First-principles data

## AgGa₅S₈ (silver gallium sulfide) in P-42m, no. 111, at 600 K
DFT-r2SCAN results
median phonon group velocity (heat-carrying modes, κ_max direction): 1.5 km s⁻¹
median τ_ph (heat carriers, highest-κ direction): 4.5 ps

## BaMgO₂ (barium magnesium oxide) in P3₁21, no. 152, at 600 K
DFT-r2SCAN results
median MFP of heat-carrying phonons: 29 nm
thermal-conductivity-weighted median phonon group velocity: 2.7 km s⁻¹
median lifetime of heat-carrying phonons: 10 ps

## WBrCl₃ in P-1, no. 2
r2SCAN+U+rVV10 results
W root mean square displacement (1D RMSD) at 0 K: 0.036 Å
Br root mean square displacement (1D RMSD) at 0 K: 0.048 Å
Cl root mean square displacement (1D RMSD) at 0 K: 0.061 Å

## Ag₂ZnSiTe₄ in I-42m, no. 121, positive charge carriers (holes)
HSE06 with spin–orbit coupling results
Seebeck coefficient at 600 K and a carrier concentration of 1e+18 cm⁻³: 502 uV/K
Seebeck coefficient at 600 K and a carrier concentration of 1e+19 cm⁻³: 316 uV/K
Seebeck coefficient at 600 K and a carrier concentration of 1e+20 cm⁻³: 177 uV/K
Seebeck coefficient at 600 K and a carrier concentration of 1e+21 cm⁻³: 85 uV/K